Calculated properties

At the PBE0-D3(BJ)//ωB97X-D3(BJ) level, gaseous SnEt4 (name: tetraethyltin) (remark: not checked against measurements) shows a vertical ionisation energy (VIE) of 8.50 eV and an IE_ad of 7.77 eV. At the transition-state theory on ωB97M-V//r2SCAN+rVV10 level, Hf(NO3)4 adsorbed on methylated amorphous SiO₂ with 2.8 Si-CH₃/nm² and 1.4 OH/nm² (model of SiOCH) (cell footprint 1.45 nm²) (remark: not checked against measurements; one patch of a glass that a learned potential made; the slab may have a lower form) shows an activation energy of non-dissociative desorption at 250 °C (Arrhenius) of 1.01 eV, a log10[k_des,mol (s⁻¹)] at 150 °C of 7.3, a log10[k_des,mol (s⁻¹)] at 250 °C of 9.6, a log10[k_des,mol (s⁻¹)] at 350 °C of 11.2 and a log10[k_des,mol (s⁻¹)] at 450 °C of 12.3. According to rev-vdW-DF2, SiClI₂* → SiI₂* + Cl* on Si-terminated TiSi(210) (b < c < a) (remark: this method missed its lab check; only an estimate, as no saddle converged) has an activation barrier relative to the adsorbed reactant of 0.03 eV. According to vdW-DF2, BuSH adsorbed on bare Mo(110) (coverage 0.89 per nm², intact) (remark: the same calculation in r2SCAN+rVV10 missed its lab check; at best metastable, as a reacted form is lower in r2SCAN+rVV10) has an adsorption energy, negative when adsorption is favourable of -1.15 eV. According to scalar-relativistic Hartree-Fock, an isolated neutral Ni–Ru atom pair (lowest potential curve found, separated-atom asymptote set to zero) (remark: not checked against measurements) has a V(r = 0.7 Å) of 553.0 eV, a V(r = 0.8 Å) of 314.9 eV, a V(r = 0.9 Å) of 187.6 eV, a V(r = 1 Å) of 115.3 eV, a V(r = 1.1 Å) of 72.54 eV and a V(r = 1.2 Å) of 46.79 eV. At the r2SCAN level, amorphous indium gallium oxide (3:1 In:Ga) with one O replaced by N (on O site, pre-defect bond distances 1.97 Å to Ga and 2.12/2.19/2.32 Å to In, EC − EF = 0, w.r.t. ½N₂ and ½O₂) (remark: a learned potential made the glass; not checked against measurements, and a related check on crystals missed; one site in one model) shows a formation energy in charge state +1 of 5.17 eV and a formation energy in charge state -1 of 4.91 eV. According to rev-vdW-DF2//r2SCAN+rVV10, the etch step *IrF5 + *F → IrF6(g) (the Ir is an adatom, and takes F from the terrace) on Ir(111) with a terrace F density of 1.0 per nm² (simulation cell with a 1.02 nm² cross-section parallel to the surface) (remark: not checked against measurements) has a reaction energy with the product kept adsorbed in its lowest-energy geometry found of 0.56 eV. According to ωB97M-V/SMD//B3LYP-D4, Si-O bond breaking by acid hydrolysis (H₃O⁺, aqueous) in the SiF₃-OSi(OH)₂F cluster model of SiO₂ (1 M etchant, 3 more waters treated explicitly, associative channel, distinct from the lowest-lying path found) (remark: this method missed its lab check; probably too high, as the hydronium must stay beside the bond) has a maximum Gibbs energy rise from the reactants or any minimum to a later transition state at 25 °C of 71.8 kJ/mol. According to r2SCAN ΔSCF on HSE06 geometries, a Si atom (bonded to 1 H at 1.48 Å and 3 N at 1.70 to 1.74 Å; 5.1 Å into the amorphous Si3N4 from the interface) in a stack of Si₃N₄ on (111)-oriented Si (remark: atoms' shifts narrowly missed their lab check; one small model of the interface; the frozen core made Si's shifts 12% too large in test molecules; includes this model's interface dipole) has a Si 2p binding energy shift relative to the average inside the Si layer of 2.06 eV. At the ωB97M-V/C-PCM//B3LYP-D4 level, the aqueous cleavage of the Hf-N bond of Hf(NH2)3-NHHf(NH2)3 (a cluster model of a nitrogen-rich nitride of Hf) by HCl (with 3 extra waters treated explicitly, 1 mol L⁻¹ preassembled etchant, metal first coordinates the incoming group) (remark: this method missed its lab check; rough, as its top isn't a saddle; the metal has fewer neighbors than in many solids, so may react far more easily than its film; the metal may hold too few waters; ωB97M-V's barriers on metals are below measured ones; forms with a further bridge, which can be much lower, were left out) shows a maximum Gibbs energy rise from the reactants or any minimum to a later transition state at 25 °C of 65.7 kJ/mol and a decadic logarithm of the Eyring–Polanyi rate per bond in s⁻¹ at 25 °C with the pre-formed etchant complex at 1 mol dm⁻³ of 1.3. At the RPBE on r2SCAN+rVV10 geometries level, a zero-bias junction of FE Hf₀.₅Zr₀.₅O₂(001) (Pca2_1) with Mo-terminated MoN(0001) on both sides (idealized single-domain stack with sharp interfaces, ordered alloy film of 8 cation planes, its in-plane lattice imposed on MoN (NiAs prototype), polarization taken as the change from cubic fluorite) (remark: the same calculation in HSE06 missed its lab check; the electrode is strained by up to 8.1%) shows an n-type Schottky barrier with polarisation pointing away from the interface of 1.18 eV, a Schottky barrier for electrons ΦBn (P toward the contact) of 1.90 eV, an EF − EV at the interface that the polarisation points away from of 2.98 eV and a depth of the valence-band maximum below the electrode Fermi level (P toward the interface) of 2.27 eV. According to optB88-vdW//rev-vdW-DF2, the reaction Al(acac)(CH3)2* → Al(CH3)2* + acac* on Ru(0001) (acac: acetylacetonate) (remark: the same calculation in rev-vdW-DF2 missed its lab check; a pose with a barely broken bond is lower; only an estimate, as no saddle converged; further bonds break past the saddle) has an activation barrier relative to the adsorbed reactant of 1.14 eV.